First-principles data

MACE-MPA-0+D3(BJ) (machine-learned potential) run on ordered In0.5Ga0.5S0.5Se0.5 in No. 186 finished: formation enthalpy = -0.6 eV atom⁻¹
PW91 run on HfTi2Nb3C5N in No. 8 (remark: doubtful: it includes the strain energy of another functional's geometry) finished: formation enthalpy = -0.9 eV atom⁻¹
GGA-PBE run on RhCo in No. 187 finished: formation enthalpy = 0.0 eV atom⁻¹
rev-vdW-DF2 run on HfZrTaSe6 in P312 (remark: doubtful: it includes the strain energy of another functional's geometry) finished: formation enthalpy = -1.1 eV atom⁻¹
rVV10 run on ordered GeS0.5Se0.5 in No. 11 finished: formation enthalpy = -0.3 eV atom⁻¹
PBE+D3 run on α-Bi2O3 in P21/c (remark: doubtful: it includes the strain energy of another functional's geometry) finished: formation enthalpy = -1.2 eV atom⁻¹; vs lab value: formation enthalpy = -574 kJ/mol (monoclinic, 298 K)
PET-OMat-S (machine-learned potential) run on PrAu2Al2 in P4/nmm finished: formation enthalpy = -0.8 eV atom⁻¹
GGA-PBE run on ordered Hf0.5Ti0.5VZn6 in No. 139 finished: formation enthalpy = -0.1 eV atom⁻¹
PBE+D3(BJ) run on Sb2SeTe2 in R3m finished: formation enthalpy = -0.2 eV atom⁻¹
MACE-MPA-0 (machine-learned potential) run on PdSe2 in No. 205 finished: formation enthalpy = -0.3 eV atom⁻¹
LDA run on Sc2Ge2S5 in No. 164 finished: formation enthalpy = -1.3 eV atom⁻¹
vdW-DF-C09 run on Co4Pt2TiNiAl8 in No. 44 finished: formation enthalpy = -0.6 eV atom⁻¹
LDA run on LuThAl6 in No. 187 finished: formation enthalpy = -0.4 eV atom⁻¹
LDA run on BiSbSeTe2 in No. 160, 2D form, 1L nanosheet finished: formation enthalpy = -0.1 eV atom⁻¹
GGA-PBE run on TaWMo2 in No. 10 (remark: doubtful: it includes the strain energy of another functional's geometry) finished: formation enthalpy = -0.1 eV atom⁻¹
GGA-PBEsol run on GeSiN2O in No. 8 (remark: doubtful: it includes the strain energy of another functional's geometry) finished: formation enthalpy = -1.1 eV atom⁻¹
LDA run on B6P5N in No. 8 (remark: doubtful: it includes the strain energy of another functional's geometry) finished: formation enthalpy = -0.4 eV atom⁻¹
LAK run on Ti2VW3N6 in No. 44 (remark: doubtful: it includes the strain energy of another functional's geometry) finished: formation enthalpy = -1.0 eV atom⁻¹
r2SCAN+D3(BJ) run on GeSSe in No. 156, 2D form, 1L nanosheet finished: formation enthalpy = -0.2 eV atom⁻¹
PBE+D3(BJ) run on Mg3La3Tl2Ga in No. 174 (remark: doubtful: it includes the strain energy of another functional's geometry) finished: formation enthalpy = -0.4 eV atom⁻¹
r²SCAN run on NiCuAl2 in P4/mmm (remark: doubtful: it includes the strain energy of another functional's geometry) finished: formation enthalpy = -0.5 eV atom⁻¹
SevenNet-l3i5 (machine-learned potential) run on CoAl6 in I4/mmm finished: formation enthalpy = -0.2 eV atom⁻¹
GGA-PBEsol run on TlInS2-III finished: formation enthalpy = -0.6 eV atom⁻¹
LDA run on Ni2Si in No. 189 (remark: doubtful: it includes the strain energy of another functional's geometry) finished: formation enthalpy = -0.6 eV atom⁻¹; vs lab value: Ni2Si (δ, orthorhombic, Pnma): formation enthalpy = -33.6 kcal/mol
BLYP run on Cd3Ga2SnO8 in Cm finished: formation enthalpy = -1.6 eV atom⁻¹
GGA-PBEsol run on CsSrCl3 in No. 1 (remark: doubtful: it includes the strain energy of another functional's geometry) finished: formation enthalpy = -2.3 eV atom⁻¹
r²SCAN run on AlGa5NP2As3 in Cm finished: formation enthalpy = -0.4 eV atom⁻¹
GGA-PBE run on ScGaO3 in No. 148 finished: formation enthalpy = -2.6 eV atom⁻¹
PBE+D3(BJ) run on TaWS4 in Cm, sheet, 1 layer finished: formation enthalpy = -0.9 eV atom⁻¹
vdW-DF-C09 run on SbVN2Cl2 in No. 160 (remark: doubtful: it includes the strain energy of another functional's geometry) finished: formation enthalpy = -0.7 eV atom⁻¹
PBE+rVV10L run on NaW7 in P-4m2 (remark: doubtful: it includes the strain energy of another functional's geometry) finished: formation enthalpy = 0.6 eV atom⁻¹
SevenNet-0 (machine-learned potential) run on AlAsN2O in No. 9 finished: formation enthalpy = -0.9 eV atom⁻¹